Within r²SCAN, the (101) surface of palladium sulfide (PdS) [P4_2/mmc, no. 131] (thickness t = 15.1 Å) is found to have an EA of 5.6 eV.
ordered In0.6Al0.4P0.6As0.4(100) [Imm2, no. 44] (thickness t = 8.2 Å) was studied in r²SCAN, where its EA equals 3.9 eV.
Within HISS, the (010) surface of lanthanum sesquisulfide (La2S3) [C2/m, no. 12] (thickness t = 18.9 Å) is found to have an EA of 2.5 eV.
ordered Ga0.6Al0.4Sb(100) [C2, no. 5] (thickness t = 4.8 Å) was studied in PBEsol, where its EA equals 4.4 eV.
The (11-20) surface of InBiTe2 [R-3m] (9.0 Å film) was studied in PBEsol, where its EA equals 4.0 eV.
The (010) surface of AgH3NBr [P21/m] (8.9 Å film) was studied in HSE06, where its EA equals 2.3 eV.
Within PBEsol, a (010) film of K2NaGaAs2 (about 7 Å thick, with Cs for the outermost K) is found to have an EA of 1.0 eV.
Ti3InS6(11-20) [R-3, no. 148] (thickness t = 5.8 Å) was studied in HSE06 (remark: doubtful), where its EA equals 4.4 eV.